DFT results

When the reaction O-H* + Hf(MeCp)2Me(OMe) → O-Hf(MeCp)2Me* + MeOH (Hf(MeCp)2Me(OMe) = methoxo(methyl)bis(methylcyclopentadienyl)hafnium) at a full inhibitor layer of ethanol (bound by EtOH + OH* → C2H5O* + H2O; 5.9 per nm²) on a-HfO2 slab with 6.7 surface OH per nm² (1.19 nm² cell) is calculated with optB88-vdW//r2SCAN+rVV10 (remark: not checked against measurements; a surface atom is drawn up, over an unknown barrier; an unconfirmed saddle; one patch of a glass that a learned potential made), the transition-state energy (relative to the separated reactants) is 1.69 eV, the activation barrier (from the adsorbed state) is 2.83 eV and the shift of the transition-state energy by the inhibitor (inhibited less uninhibited surface, each at its best site) is 2.46 eV.